Calculations on YCu4Zn2 in I4/mmm (+2.25% biaxial strain in the (001) plane) with DFT (LDA) (remark: without LO-TO splitting) yield a maximum zone-center phonon frequency (no LO-TO splitting) of 323 cm^-1.
With DFT-r2SCAN, we obtain for Sc2CrAuC in P4/mmm (at 4 GPa) a lowest ω_opt(Γ) (< 0 if imaginary) of 81.84 cm^-1.
With r2SCAN50, we obtain for InGa4P3Sb2 in R3m (-1.5% biaxial strain in the (0001) plane) a ΔE vs. the undeformed cell of 5.952 meV per atom and a mean biaxial stress (tension positive) of -2.744 GPa.
Calculations on AgPbSeF in P4/nmm (-1.5% biaxial strain in the (001) plane) with DFT-PBEsol yield a static dielectric constant ε_0 of 54.6.
Calculations on Co2Ag3 in R-3m with PET-OMat-S (machine-learned potential) yield a compression modulus of 114 GPa.
With DFT (LDA), we obtain for L12 ZrPt3 in Pm-3m a calculated bandgap energy of 0.00 eV.
With PET-OMAD-S (machine-learned potential), we obtain for InGa2Al3Sb6 in Pmm2 a volume of 29.8 Å3/atom.
Calculations on Au3Sn in Pmmn with rev-vdW-DF2 yield an electronic density of states near the Fermi level (within about 0.2 eV) of 0.253 states/eV per atom.
Calculations on KNa2AuO2 in Pnnm with SevenNet-l3i5 (machine-learned potential) yield an E_f of -1.11 eV/atom.
Calculations on IrAuCu2 in R3m with N12 yield an electronic density of states near the Fermi level (within about 0.2 eV) of 0.644 states/eV per atom and an average v_F of 4.307 10⁵ m/s.
With PET-OMat-S (machine-learned potential), we obtain for V2In in I4/mmm a lowest ω_opt(Γ) (< 0 if imaginary) of 151.9 cm^-1.
Calculations on Sn4Ge7Si in P3m1 (-3% biaxial strain in the (0001) plane) with MS2 yield an electronic density of states near the Fermi level (within about 0.4 eV) of 0.184 states/eV per atom.